DFT results

compound; symmetry; case; theory; remark; result
TaRh2; No. 65; (100)-oriented surface, 3.9 Å film; LDA; doubtful: it includes the strain energy of another functional's geometry; surface formation energy 3.16 J m-2
Li8SnGeO8; Amm2; -; GGA-PBEsol; -; "D_calc 3.442 g/cm³; average nearest-neighbor distance ⟨dNN⟩ 1.886 Å; cell length a 6.199 Å; unit cell dimension b 7.971 Å; cell length c 7.320 Å; mean nearest-neighbour (NN) distance of germanium for a coordination number of 4 1.782 Å"
Ta3B2As; P63/mmc; neutral As vacancy, 36-atom cell, from the pure elements; r²SCAN; -; E_f 2.92 eV
Mn3Fe2Ge3; No. 193; Mo_Fe defect, 1 in 8; MACE-MPA-0 (machine-learned potential); -; substitution energy 0.24 eV
Co7Ag3; No. 38; -; r²SCAN; -; net spin moment 1.32 μB per atom
CuMoO4; No. 63; -; HSE; doubtful; calculated largest energy gap near the Fermi level 3.504 eV
Nb; -; thin film exposing the (111) face, about 11 Å thick, with W for the outermost Nb; HSE; -; calculated bandgap energy 0.00 eV
CaZn2GaSi; I-4m2; -; r²SCAN; -; mean atomic volume 18.2 Å³/atom